Q: What does PBEsol ΔSCF on r2SCAN+rVV10 geometries give for a surface O atom (bonded to Si, and to Al of the adsorbate; 0.2 Å below the adsorbate-free surface's top heavy atom) beside reacted AlMe2(OiPr) (split into C4H10AlO (on O) and CH3 (on Si)) on amorphous SiO2 surface at a coverage of 4.1 OH per nm² (coverage 0.69 per nm²) (remark: its lab check passed, but had no case like this; one small patch, and a learned potential made the glass; the surface is metastable, as it has a lower form; other products may be lower)?
A: The O 1s binding energy (referenced to the vacuum level of the adsorbate-free surface, calibrated to one measured line) is 537.56 eV and the O 1s chemical shift referenced to the substrate's own O 1s line is -0.60 eV.